DFT results

Ba$_{3}$ReN$_{4}$ [Pmn2$_{1}$, #31] by DFT-r2SCAN (remark: the magnetic order is undecided) → maximum local magnetic moment 0.04 μ_B, net magnetization 0.06 T, magnitude of the spin polarization at the Fermi level 100 %
ZrTi3N3 [R3m] by DFT-r2SCAN (remark: the magnetic order is undecided) → maximum local magnetic moment 0.23 μ_B, net magnetization 0.00 T, magnitude of the spin polarization at the Fermi level 0.00 %, min(E$_{non}$-FM) − E$_{FM}$ -1 meV per magnetic atom